Simulation summary

compound, space group, system, method, remark, result
Hg6S5Te, No. 5, -, r2SCAN+D3(BJ), -, lattice constant a 7.486 Å; c 19.30 Å
Mo6SrSe8, No. 148, "chlorine replacing selenium (3-fold site), 1 in 16", r2SCAN, -, lattice constant a 9.658 Å; c 12.07 Å; average of the 3 shortest interatomic distances from the doping site 2.494 Å; relative change in volume per atom -0.491 %
Tl2Au4S3, Pmmn, "Cd substituting for Au (site 2 of 2), 1 in 16", r2SCAN, -, lattice constant a 7.530 Å; b-axis length 12.14 Å; c 4.865 Å; average of the 2 shortest interatomic distances from the doping site 2.481 Å; relative change in volume per atom 0.302 %
MnO2, Fd-3m, "Sb substituting for Mn, 1 in 8", r2SCAN, not the ground state, lattice constant a 8.124 Å; average of the 6 shortest interatomic distances from the doping site 2.004 Å; relative change in volume per atom 3.359 %
In4AuPd3Ba2, No. 21, "lanthanum replacing barium, 1 in 6", PBEsol, -, lattice constant a 6.818 Å; b-axis length 6.793 Å; c 10.40 Å; average of the 18 shortest interatomic distances from the doping site 3.582 Å; relative change in volume per atom -1.273 %
rock-salt ScS, Fm-3m, "Se substituting for S, 12.5% Se", r2SCAN, -, lattice constant a 5.246 Å; average of the 6 shortest interatomic distances from the doping site 2.761 Å; relative change in volume per atom 2.167 %
AgNi2Sc, No. 123, "lutetium replacing scandium, 12.5% Lu", r2SCAN, -, lattice constant a 3.983 Å; c 3.588 Å; average of the 12 shortest interatomic distances from the doping site 2.762 Å; relative change in volume per atom 0.868 %
gamma2-Mn5Al8, R3m, "Hg substituting for Al (next to 8 Al and 3 Mn), 1 in 16", r2SCAN, -, lattice constant a 12.89 Å; c 7.995 Å; average of the 11 shortest interatomic distances from the doping site 2.824 Å; relative change in volume per atom 2.484 %
RuNiCaGe2, No. 119, -, r2SCAN, -, lattice constant a 4.032 Å; c 10.53 Å
TiK2As2, No. 72, -, r2SCAN, -, lattice constant a 7.216 Å; b-axis length 13.37 Å; c 6.512 Å
ordered Hg0.25Zn0.75O, No. 31, "gold replacing mercury, 1 in 4", r2SCAN, -, lattice constant a 6.621 Å; b-axis length 5.773 Å; c 5.433 Å; average of the 4 shortest interatomic distances from the doping site 2.295 Å; relative change in volume per atom -0.562 %
ordered Mg0.5Zn0.5Ga3, No. 123, "aluminum replacing gallium (next to 8 Ga, 2 Mg and 2 Zn), 1 in 24", r2SCAN, -, lattice constant a 4.105 Å; c 8.234 Å; average of the 12 shortest interatomic distances from the doping site 2.882 Å; relative change in volume per atom -0.162 %
MgAgZn2Se4, I-42m, "Cu substituting for Zn, 1 in 8", r2SCAN, -, lattice constant a 5.670 Å; c 12.07 Å; average of the 4 shortest interatomic distances from the doping site 2.381 Å; relative change in volume per atom -0.548 %
CuAuV4C2, No. 187, "nickel replacing copper, 1 in 4", r2SCAN, -, lattice constant a 2.896 Å; c 12.98 Å; average of the 12 shortest interatomic distances from the doping site 2.762 Å; relative change in volume per atom -0.568 %
InGaSb2, P3m1, -, r2SCAN, -, lattice constant a 4.472 Å; c 7.400 Å; density 5.545 g/cm^3; mean nearest-neighbor separation 2.710 Å; mean nearest-neighbour (NN) distance of gallium for a coordination number of 4 2.704 Å
YLa2Mg, No. 12, "cadmium replacing magnesium, 1 in 8", r2SCAN, -, lattice constant a 7.611 Å; b-axis length 7.611 Å; c 9.832 Å; average of the 12 shortest interatomic distances from the doping site 3.500 Å; relative change in volume per atom -0.348 %